First-principles data

monoclinic C1 N3 Nb2 Ta2 (space group No. 8)
functional: hybrid DFT (HSE06)
D(E) averaged from about 0.4 eV below to about 0.4 eV above EF: 0.244 states/eV per atom

Cu1 Pb1 Y1, (10-10) slab, ≈8 Å thick, Cu → Ni substitution at the outermost Cu sites
functional: DFT (PBEsol)
calculated band-gap energy: 0.00 eV

orthorhombic Al3 As3 Ga1 Sb1 (space group No. 25), As_Ga^{0} defect, supercell of 32 atoms
functional: hybrid DFT (HSE06)
calculated largest energy gap near the Fermi level: 0.509 eV
calculated E_LUMO − E_HOMO: 0.509 eV

orthorhombic Au1 Nb1 (space group No. 67), W_Nb defect, 1/16 substitution
functional: DFT (r2SCAN)
substitutional energy: 0.76 eV

monoclinic Ga1 N4 Sc1 Y2 (space group No. 12), Ga_Y^{0} defect, 32-atom supercell, elemental reference states
functional: MACE-MPA-0+D3(BJ) (machine-learned potential)
energy of formation: 3.31 eV

In3Ga6As8Te (space group Cm), close pair
functional: BEEF-vdW
calculated E_LUMO − E_HOMO: 0.000 eV

tetragonal As2 Fe1 Zr1 (space group No. 129), As_i^{0} defect, 32-atom supercell, elemental reference states
functional: DFT (PBEsol)
energy of formation: 4.59 eV

trigonal Co1 S1 Se1 (space group No. 156), atomically thin sheet, 3 ML
functional: hybrid DFT (HSE06)
calculated band-gap energy: 0.00 eV

tetragonal Ag2 Cu7 (110) surface (space group No. 139), d_slab = 3.9 Å
functional: r2SCAN+SOC
remark: doubtful: it includes the strain energy of another functional's geometry
specific surface energy: 1.46 J/m2

trigonal Co1 Mn1 (space group No. 164)
functional: AM05
D(E) averaged from about 0.2 eV below to about 0.2 eV above EF: 1.523 states/eV per atom
mean Fermi velocity ⟨vF⟩: 2.417 10⁵ m/s

orthorhombic La3 Pd1 (space group No. 63), V_Pd^{0} defect, Pd-rich limit, 24-atom supercell
functional: optB88-vdW
remark: doubtful: it includes the strain energy of another functional's geometry
energy of formation: 2.05 eV

Cd3HgZn3Te7 (space group R3m), V substituting for Zn (site 1 of 3), 1 in 9
functional: Hartree-Fock
calculated largest energy gap near the Fermi level: 7.011 eV
calculated E_LUMO − E_HOMO: 7.011 eV

Zr3MoRh2 (space group P4/mmm)
functional: hybrid DFT (HSE06)
D(E) averaged from about 0.4 eV below to about 0.4 eV above EF: 0.484 states/eV per atom

Ba2TaN3 (space group C2/c)
functional: hybrid DFT (HSE06)
calculated band-gap energy: 3.00 eV

monoclinic S2 Sn1 Te2 Zr1 (space group No. 6), atomically thin sheet, 5 ML
functional: rVV10
remark: doubtful
cleaving energy: 0.39 J/m2

hexagonal Ba3 N3 Ru1 (space group No. 176), V_N^{0} defect, 28-atom supercell, elemental reference states
functional: hybrid DFT (HSE06)
remark: doubtful: it includes the strain energy of another functional's geometry
energy of formation: 0.40 eV